rutile TiO2 with 1 V for Ti and 1 N for O in 16 formula units, lowest arrangement found, stress-free, space group Cm, the ideal rutile cell's axes a ≤ b by PBEsol on r2SCAN+rVV10 geometries (remark: not checked against measurements) → mean Born effective charge of O along a -3.12 e, mean Born effective charge of O along b -3.12 e, mean Born effective charge of O along c -3.74 e, mean Born effective charge of N along a -2.40 e, mean Born effective charge of N along b -2.40 e, mean Born effective charge of N along c -3.22 e
gadolinium- and fluorine-doped TiO2 anatase (1 Gd in place of titanium and 1 F in place of oxygen in 16 formula units), most favorable arrangement found, cell and ions relaxed, space group Pm, axes referred to ideal anatase, a ≤ b by PBEsol on r2SCAN+rVV10 geometries (remark: not checked against measurements; functionals give different space groups) → mean Born effective charge of O along a -3.05 e, mean Born effective charge of O along b -3.21 e, mean Born effective charge of O along c -2.81 e, mean Born effective charge of F along a -3.53 e, mean Born effective charge of F along b -0.88 e, mean Born effective charge of F along c -0.91 e
perovskite BaTiO3:Al,Nb (1 Al_Ti + 1 Nb_Ti per 8 f.u.), most stable configuration found, fully relaxed, monoclinic Cm, pseudocubic a ≤ b ≤ c by PBEsol on r2SCAN+rVV10 geometries (remark: not checked against measurements) → mean Born effective charge of O along a -3.01 e, mean Born effective charge of O along b -3.01 e, mean Born effective charge of O along c -2.94 e
rutile TiO2 with 1 Zn for Ti and 2 F for O in 16 formula units, lowest arrangement found, stress-free, space group C2/m, the ideal rutile cell's axes a ≤ b by PBEsol on r2SCAN+rVV10 geometries (remark: not checked against measurements) → mean Born effective charge of O along a -2.95 e, mean Born effective charge of O along b -2.95 e, mean Born effective charge of O along c -3.68 e, mean Born effective charge of F along a -1.77 e, mean Born effective charge of F along b -1.77 e, mean Born effective charge of F along c -1.67 e
perovskite SrZrO3:Bi,Li (1 Bi_Sr + 1 Li_Sr per 8 f.u.), most stable of the arrangements considered, mechanically free, symmetry Pm, pseudocubic a, b, c from shortest to longest by PBEsol on r2SCAN+rVV10 geometries (remark: not checked against measurements) → mean Born effective charge of O along a -2.83 e, mean Born effective charge of O along b -2.78 e, mean Born effective charge of O along c -2.82 e
perovskite (CaTiO3)_8 containing 4 Ca-site Sr and 4 Ti-site Hf, one SQS supercell relaxed to zero stress, P1 symmetry, pseudocubic a ≤ b ≤ c by PBEsol on r2SCAN+rVV10 geometries (remark: not checked against measurements) → mean Born effective charge of O along a -2.87 e, mean Born effective charge of O along b -2.82 e, mean Born effective charge of O along c -2.74 e